Calculated properties

Crystal & System & Functional & Remark & Sphere-projected s population difference for the same atom (defective minus defect-free) \\
\hline
InGaZnO$_{4}$ in a low-density amorphous state at 5.53 g/cm³ & Zn atom (with a share of the trapped electrons; neighbours O at 1.88 and 2.10 Å; nearest metal Ga at 2.50 Å; 1.52 Å from the defect) at an O vacancy (charge 0; the missing O was bonded to 2 In, 1 Ga and 1 Zn; nearest metals Zn at 1.5 Å, Ga at 1.6 Å, In at 2.3 Å, In at 2.6 Å and Zn at 3.8 Å) & r2SCAN & a learned potential made the glass & 0.06 \\
non-crystalline In–Ga–Zn oxide with [In]:[Ga]:[Zn] = 1:1:2 & In atom (with a share of the trapped electrons; neighbours O at 2.13, 2.15, 2.19 and 2.31 Å; nearest metal Zn at 2.72 Å; 4.12 Å from the defect) at interstitial H (charge -1; as a hydroxyl; nearest metals Zn at 2.5 Å, In at 2.6 Å, Zn at 2.6 Å, Zn at 2.9 Å and Zn at 3.0 Å) & r2SCAN & a learned potential made the glass; it may ionize in a larger cell; metals trap two of the electrons, and in HSE06 such forms are almost never as stable as charge +1; includes a lasting rearrangement of the glass & 0.15 \\
amorphous indium-gallium oxide (1:5 In:Ga) & In atom (with a share of the trapped electrons; neighbours O at 2.15, 2.21, 2.21 and 2.56 Å; nearest metal Ga at 2.59 Å; 3.85 Å from the defect) at an O vacancy holding one H (charge -1; as H on metal; the missing O was bonded to 3 Ga; nearest metals Ga at 1.8 Å, Ga at 1.9 Å, Ga at 2.2 Å, Ga at 3.3 Å and Ga at 3.9 Å) & r2SCAN & a learned potential made the glass; metals trap two of the electrons, and in HSE06 such forms are almost never as stable as charge +1 & 0.25 \\
amorphous indium-gallium oxide (1:2 In:Ga) & Ga atom (with a share of the trapped electrons; neighbours O at 1.88, 1.97, 1.98 and 1.99 Å; nearest metal Ga at 2.72 Å; 1.74 Å from the defect) at an O vacancy (charge 0; the missing O was bonded to 1 In and 2 Ga; nearest metals Ga at 1.6 Å, Ga at 1.7 Å, In at 2.2 Å, In at 3.3 Å and Ga at 3.5 Å) & r2SCAN & a learned potential made the glass & 0.05 \\
amorphous In-Ga-Zn oxide (In:Ga:Zn = 2:1:2) & In atom (with a share of the trapped electrons; neighbours O at 2.16, 2.17, 2.20 and 2.25 Å; H at 2.32 Å; nearest metal In at 2.88 Å; 2.04 Å from the defect) at an O vacancy holding one H (charge -1; as H on metal; the missing O was bonded to 2 In, 1 Ga and 1 Zn; nearest metals Zn at 1.9 Å, In at 2.0 Å, In at 2.5 Å, Ga at 2.6 Å and Zn at 3.2 Å) & r2SCAN & a learned potential made the glass; metals trap two of the electrons, and in HSE06 such forms are almost never as stable as charge +1 & 0.10 \\
amorphous Ga-Zn oxide (Ga:Zn = 2:1) & Ga atom (with a share of the trapped electrons; neighbours O at 1.90, 1.95 and 1.95 Å; nearest metal Ga at 2.50 Å; 1.09 Å from the defect) at an O vacancy holding one H (charge -1; as H on metal; the missing O was bonded to 2 Ga and 2 Zn; nearest metals Ga at 1.1 Å, Ga at 1.7 Å, Zn at 2.5 Å, Ga at 3.2 Å and Zn at 3.4 Å) & r2SCAN & a learned potential made the glass; metals trap two of the electrons, and in HSE06 such forms are almost never as stable as charge +1; includes a lasting rearrangement of the glass & 0.16 \\
In$_{2}$O$_{3}$ in the amorphous phase & In atom (with a share of the trapped electrons; neighbours O at 2.16, 2.20, 2.27 and 2.33 Å; nearest metal In at 2.85 Å; 4.42 Å from the defect) at interstitial H (charge -1; as a hydroxyl; nearest metals In at 2.2 Å, In at 2.4 Å, In at 2.5 Å, In at 3.0 Å and In at 3.4 Å) & r2SCAN & a learned potential made the glass; it may ionize in a larger cell; metals trap two of the electrons, and in HSE06 such forms are almost never as stable as charge +1 & 0.17 \\
non-crystalline In–Ga–Zn oxide with [In]:[Ga]:[Zn] = 3:1:1 & In atom (with a share of the trapped electrons; neighbours O at 2.19, 2.20, 2.23 and 2.24 Å; nearest metal In at 2.99 Å; 1.92 Å from the defect) at an O vacancy holding one H (charge -1; as H on metal; the missing O was bonded to 3 In; nearest metals In at 1.8 Å, In at 1.9 Å, In at 2.1 Å, Ga at 3.5 Å and In at 3.7 Å) & r2SCAN & a learned potential made the glass; it may ionize in a larger cell; metals trap two of the electrons, and in HSE06 such forms are almost never as stable as charge +1 & 0.17 \\
non-crystalline In–Ga–Zn oxide with [In]:[Ga]:[Zn] = 2:3:1 & In atom (with a share of the trapped electrons; neighbours O at 2.14, 2.18, 2.26 and 2.56 Å; nearest metal Ga at 2.63 Å; 1.39 Å from the defect) at an O vacancy (charge 0; the missing O was bonded to 1 In and 2 Ga; nearest metals In at 1.4 Å, Ga at 2.0 Å, Ga at 2.5 Å, Zn at 3.5 Å and Ga at 3.5 Å) & r2SCAN & a learned potential made the glass & 0.20 \\
amorphous In-Ga oxide (In:Ga = 3:1) & In atom (with a share of the trapped electrons; neighbours O at 2.08, 2.12, 2.27 and 2.29 Å; nearest metal In at 3.04 Å; 1.71 Å from the defect) at an O vacancy (charge 0; the missing O was bonded to 3 In; nearest metals In at 1.7 Å, In at 2.0 Å, In at 2.1 Å, In at 3.7 Å and In at 3.7 Å) & r2SCAN & a learned potential made the glass; the structure isn't a minimum in HSE06; it may ionize in a larger cell & 0.09 \\
non-crystalline In–Ga–Zn oxide with [In]:[Ga]:[Zn] = 5:1:6 & Zn atom (with a share of the trapped electrons; neighbours O at 1.97, 2.04 and 2.05 Å; nearest metal In at 2.73 Å; 5.01 Å from the defect) at interstitial H (charge -1; as a hydroxyl; nearest metals Zn at 2.3 Å, In at 2.6 Å, In at 2.8 Å, Zn at 2.9 Å and In at 2.9 Å) & r2SCAN & a learned potential made the glass; it may ionize in a larger cell; metals trap two of the electrons, and in HSE06 such forms are almost never as stable as charge +1 & 0.05 \\
non-crystalline In–Ga–Zn oxide with [In]:[Ga]:[Zn] = 5:1:3 & In atom (with a share of the trapped electrons; neighbours O at 2.14, 2.18 and 2.20 Å; nearest metal In at 2.84 Å; 4.04 Å from the defect) at interstitial H (charge -1; as a hydroxyl; nearest metals Zn at 2.5 Å, Zn at 2.6 Å, Zn at 2.6 Å, In at 2.9 Å and In at 2.9 Å) & r2SCAN & a learned potential made the glass; metals trap two of the electrons, and in HSE06 such forms are almost never as stable as charge +1; includes a lasting rearrangement of the glass & 0.20 \\